Calculated properties

Crystal & Space group & System & Method & Remark & Result \\
\hline
tetragonal Cu$_4$TeSe$_5$ & No. 87 & - & SevenNet-l3i5 (machine-learned potential) & - & volume 19 Å³/atom \\
tetragonal Fe$_3$Al$_2$Si & No. 123 & - & r²SCAN & - & energy of formation -0.2 eV/atom \\
monoclinic Ca$_3$CoC$_4$ & No. 12 & +1% biaxial strain in the (100) plane & r²SCAN & - & lattice constant a 15.07 Å; lattice constant b 3.623 Å; lattice constant c 4.658 Å; density 3.058 g/cm³; mean distance to the nearest neighbour 1.835 Å; shortest distance from Co to its first shell of neighbours 1.801 Å \\
orthorhombic HfV$_3$C$_2$N$_2$ & No. 47 & - & GGA-PBEsol & - & elastic Debye temperature 723.1 K \\
orthorhombic Cu$_2$SnTe$_3$ & No. 44 & +1.6% biaxial strain in the (001) plane & r²SCAN & - & density of states within about 0.2 eV of the Fermi level 0.103 states/eV per atom; energy relative to the unstrained cell 2.819 meV/atom; mean in-plane stress, positive in tension 0.961 GPa \\
trigonal RbKLiRhH$_6$ & No. 156 & - & GGA-PBEsol & without LO-TO splitting & top optical phonon 1855 cm-1 \\
HgZnTe2 & I-42d & at 4.5 GPa & HISS & without LO-TO splitting & top optical phonon 213 cm-1 \\
Ti2V3Mn & R-3m & - & HISS & - & density of states within about 0.2 eV of the Fermi level 0.768 states/eV per atom \\
tetragonal SrCa$_2$Cd & No. 99 & - & LDA & - & volume 34 Å³/atom \\
tetragonal CsKRb$_2$Mg$_4$Bi$_4$ & No. 107 & on the lattice of CsKRb2Mg4Sb4 & GGA-PBEsol & doubtful & static permittivity 14 \\
orthorhombic TeO$_3$ & No. 52 & - & r²SCAN & - & lowest optical phonon at the zone centre (negative if imaginary) 54.55 cm⁻¹; mean lattice thermal conductivity at 300 K 22.62 W/(m K); mean lattice thermal conductivity at 300 K with a single isotope of each element 23.21 W/(m K) \\
hexagonal Mo$_2$Co$_3$Ag & No. 187 & - & r²SCAN & - & net moment 0.7 μB/atom \\
ZrSn3Se8 & R-3m & - & HSE06+D3(BJ) & - & computed smallest direct gap 0.346 eV \\
monoclinic V$_3$GaO$_8$ & No. 8 & -3.6% uniaxial strain along [010], other dimensions held & SevenNet-l3i5 (machine-learned potential) & - & energy relative to the unstrained cell 11.96 meV/atom; uniaxial stress, positive in tension -9.286 GPa \\
AuAlSe2 & I-42d & - & PET-OMAD-S (machine-learned potential) & without LO-TO splitting & top optical phonon 337 cm-1 \\
tetragonal Mo$_5$PtAl$_2$ & No. 115 & - & EAM (force field) & - & shear modulus (Hill average) 88.54 GPa; Young's modulus (Hill average) 232.2 GPa; elastic constant C11 347.8 GPa; elastic constant C12 123.7 GPa; elastic constant C13 132.6 GPa; elastic constant C33 373.4 GPa \\